cubic NiCuBe2 (Fm-3m), (110) face
functional: RPBE
ΔE_Cl (RPBE): -0.98 eV
DFT-RPBE OH adsorption energy: -0.58 eV
RPBE adsorption energy difference ΔE_Cl − ΔE_OH: -0.40 eV